| crystal | symmetry | system | functional | remark | result |
|---|---|---|---|---|---|
| W3S2Te4 | P-6m2 | - | r2SCAN+rVV10 | - | lattice constant a 3.403 Å; lattice constant c 21.24 Å; density 8.775 g/cm³; mean distance to the nearest neighbour 2.626 Å; mean distance from Te to its 3 nearest neighbours 2.705 Å |
| yttrium carbide Y3C | R-3m | (11-20) surface, 3.5 Å thin film | HSE06 | - | computed band gap 0.00 eV |
| scandium iron aluminum germanide Sc2FeAl4Ge2 | I4/mmm | - | PBEsol | - | volume 16.7 Å³/atom |
| Ag-Sn-Bi compound AgSnBi | I4mm | - | PBEsol | - | density of states within about 0.2 eV of the Fermi level 0.422 states/eV per atom; mean Fermi velocity 8.751 10⁵ m/s |
| lutetium bismuth oxide LuBiO4 | P2/c | (010) surface, 10.8 Å thin film | r2SCAN+SOC | doubtful: the cells may differ in a second way, such as a distortion that only some of them made, so their differences needn't come from the stated change | electron affinity 5.99 eV |
| Zr-Ti-Ag compound ZrTiAg | I4mm | (110) surface, 8.7 Å thin film | v2-sregTM | - | work function 3.88 eV |
| W-Ir-Zn compound W4Ir5Zn | P4/mmm | (101) surface, 11.0 Å thin film | r2SCAN | - | surface energy 3.32 J/m2 |
| (100) RbNa2SbO4 surface | I-42m | 8.9 Å thin film | HSE12s | - | computed smallest direct gap 4.455 eV |
| indium gallium telluride InGa2Te3 | Cm | - | PET-OMat-S+D3(BJ) (machine-learned potential) | - | bulk modulus 23 GPa |
| Ca8BiSb5 | I-4 | neutral Ca interstitial, 28-atom cell | PBEsol | - | density of states within about 0.4 eV of the Fermi level 0.424 states/eV per atom |
| (010) Si2CGe surface | C2/m | 8.8 Å thin film | MVS | - | work function 4.74 eV |
| vanadium chromium carbide V5CrC4 | Cm | - | r2SCAN | - | volume 9.6 Å³/atom |
| Ta-Mo compound TaMo6 | I4/mmm | - | r2SCAN | - | formation energy -0.08 eV/atom |
| magnesium rhodium gallium boride Mg2Rh5GaB2 | P4/mbm | - | LDA | - | density of states within about 0.4 eV of the Fermi level 0.291 states/eV per atom |
| Ba3LaSn2O9 | P-3m1 | neutral Ba vacancy (site 1 of 2), 30-atom cell | r2SCAN | - | mean outward shift of the defect site's first shell of neighbours 0.094 Å; largest shift of a host atom 0.188 Å |
| cesium silver zirconium fluoride CsAgZrF6 | P312 | neutral interstitial F, periodic cell with 27 atoms | LDA | - | net spin moment of the cell 1 μB; largest spin moment on one atom 0.524 μB |
| Co-Pd-Ni compound Co2Pd3Ni3 | Cm | Cu atom occupying a Pd lattice site (next to 4 Co, 5 Ni and 3 Pd), 1/9 substitution | N12 | doubtful: it includes the strain energy of another functional's geometry | substitution energy 0.02 eV |
| Sc3AsS | P21/m | - | HISS | - | computed band gap 0.00 eV |
| ZrIrAs | Imm2 | (100) surface, 8.3 Å film | r2SCAN+rVV10 | doubtful: it includes the strain energy of another functional's geometry | surface energy 2.03 J/m2 |
| magnesium carbide MgC2 | P42/mnm | Bi atom occupying a Mg lattice site, 1/16 substitution | LDA | doubtful: it includes the strain energy of another functional's geometry | substitution energy 4.70 eV |
| manganese gallium silicide MnGaSi | I4/mmm | (101) surface, 8.7 Å thin film | PBEsol+DMFT | - | largest lasting moment of a d shell in the paramagnet 3.438 μB; largest instantaneous moment of a d shell 3.599 μB |
| strontium molybdenum oxide SrMoO4 | Cmcm | (100) surface, 11.4 Å thin film | HSE12 | - | computed band gap 6.06 eV |
| SrNiTeO6 | P312 | neutral interstitial Sr, 27-atom cell, chemical potentials of the pure elements | r2SCAN | doubtful: it includes the strain energy of another functional's geometry | formation energy -2.78 eV |
| Rh-Pt-Zn compound RhPt2Zn | - | slab model of the (100) surface, film thickness ca. 8 Å, Miller indices {110} in the underlying tetragonal lattice, Ni substitution at the outermost Pt positions | LDA | - | work function 4.99 eV |